## ordered Ga0.8Al0.2P (space group R3m), -0.75% biaxial strain in the (0001) plane
LDA results
volume: 19.5 Å3/atom

## LiMn6Ag2F18 (space group P321)
PBE+U results
a: 9.260 Å
c: 4.757 Å

## FeZn (space group Pm-3m)
PET-OMat-S (machine-learned potential) results
E_form: 0.11 eV atom⁻¹

## TaNb3W4Mo4 (space group Cm)
PBE results
a: 9.112 Å
cell parameter along the b axis: 6.425 Å
c: 7.177 Å
crystallographic density D_x: 13.16 g cm⁻³
avg. NN distance r_NN: 2.740 Å
lattice parameter β (conventional cell): 108.5 degrees

## Ag2In (space group P63/mmc), at 6 GPa
AM05 results
volume: 17.8 Å3/atom

## Mo2CoNiSi8 (space group P2/m)
AM05 results
N(E) within ~0.4 eV of E_F: 0.342 states/eV per atom

## LiTiTe2 (space group P-3m1)
PBEsol results
remark: doubtful
intraband plasma frequency ω_p (isotropic average): 2.947 eV
Drude plasma frequency for light polarized along c: 1.695 eV
ρ_0 × λ (∥ c): 56.65 10⁻¹⁶ Ω m²

## TaMoS4 (space group P-6m2), +1% biaxial strain in the (0001) plane
PBE+D3(BJ) results
strain perpendicular to the (0001) plane: -0.236 %